Computed values

[DFT-PBEsol] InGaAl4Sb6 (P3m1, #156) (remark: doubtful): c-axis phonon thermal conductivity κph at room temperature = 7.855 W/(m K)
[DFT-r2SCAN] CaHg2ZnS4 (P3m1, #156) (remark: doubtful): c-axis phonon thermal conductivity κph at room temperature = 0.461 W/(m K)
[DFT-r2SCAN] CaSiTeO6 (P312) (remark: doubtful): c-axis phonon thermal conductivity κph at room temperature = 5.899 W/(m K)
[DFT-PBEsol] Al2B2P3Sb (R3m, #160) (remark: doubtful): c-axis phonon thermal conductivity κph at room temperature = 13.93 W/(m K)
[DFT-PBEsol] yttrium oxytelluride (I4/mmm, #139), pressure: 10 GPa (remark: doubtful): c-axis phonon thermal conductivity κph at room temperature = 8.377 W/(m K)
[DFT-r2SCAN] TiSiC2 (P-4m2, #115), pressure: 10 GPa (remark: doubtful: two programs disagree under PBEsol): c-axis phonon thermal conductivity κph at room temperature = 58.02 W/(m K)
[DFT-PBEsol] ZnSiN2 (R-3m) (remark: doubtful): c-axis phonon thermal conductivity κph at room temperature = 5.444 W/(m K)
[rVV10] 2H-tungsten ditelluride (remark: doubtful: two programs disagree under rVV10): c-axis phonon thermal conductivity κph at room temperature = 2.479 W/(m K)